Simulation summary

AuAgF5 in C2/c, cadmium-for-silver substitution, on 1 of 4 sublattice sites; DFT-LDA (remark: doubtful: it includes the strain energy of another functional's geometry); substitution energy: -2.99 eV
YInO3 in P63cm, Sr substituting for Y (site 2 of 2), 1 in 6; r2SCAN meta-GGA; net spin moment of the cell: 1.002 μB; largest spin moment on one atom: 0.091 μB
V2RhGa in I4/mmm, (100) surface, 8.2 Å film; r2SCAN meta-GGA; surface energy: 2.36 J/m²
LaAu3Ge in Cm; PET-OMat-S (machine-learned potential); formation energy: -0.60 eV per atom
ordered BaIn3.5Al0.5 in P-4m2, neutral hydrogen interstitial, 40-atom supercell, referenced to the pure elements; r2SCAN+D3(BJ); formation energy: 0.28 eV
BSi2As in I-42d; DFT (PBEsol); computed band gap: 0.00 eV
NiAu2Zn, (110) surface slab, approx. thickness 8 Å, Ag instead of the outermost Au; HSE06 hybrid DFT; computed band gap: 0.00 eV
Sr2AgPdAu8 in P-6m2; WC (remark: doubtful); density of states within about 0.4 eV of the Fermi level: 0.302 states/eV per atom